DFT results

1. a free-standing (110) film of 3 cation layers cut from non-polar orthorhombic (Pbcn) ZrO2, indexed on a 5.0 × 5.6 × 5.2 Å cell, bare: r2SCAN+rVV10 (remark: not checked against measurements; the Pbcn crystal isn't quite a minimum; it may have no barrier to the lower form; only metastable) spacing between cation layers 1 and 2 (counted from the surface, mean of both faces) 3.636 Å
2. substrate-free HfO2 film with a thickness of 7 cation layers, cut parallel to the (110) plane of the polar Pca21 crystal, polar axis ∥ c, adsorbate-free: r2SCAN+rVV10 (remark: not checked against measurements) spacing between cation layers 1 and 2 (counted from the face with the higher vacuum level) 1.816 Å, spacing between cation layers 2 and 3 (counted from the face with the higher vacuum level) 1.665 Å, spacing between cation layers 3 and 4 (counted from the face with the higher vacuum level) 2.033 Å, spacing between cation layers 4 and 5 (counted from the face with the higher vacuum level) 1.527 Å, spacing between cation layers 5 and 6 (counted from the face with the higher vacuum level) 2.189 Å, spacing between cation layers 6 and 7 (counted from the face with the higher vacuum level) 1.307 Å
3. slab model of the antipolar orthorhombic Pbca Hf0.5Zr0.5O2 (010) surface (free-standing, 6 cation layers), pristine surface, alternating planes of hafnium and zirconium, indexed using lattice parameters 10.0, 5.2 and 5.1 Å: r2SCAN+rVV10 (remark: not checked against measurements) spacing between cation layers 1 and 2 (counted from the face with the higher vacuum level) 2.516 Å, spacing between cation layers 2 and 3 (counted from the face with the higher vacuum level) 2.632 Å, spacing between cation layers 3 and 4 (counted from the face with the higher vacuum level) 2.618 Å, spacing between cation layers 4 and 5 (counted from the face with the higher vacuum level) 2.639 Å, spacing between cation layers 5 and 6 (counted from the face with the higher vacuum level) 2.553 Å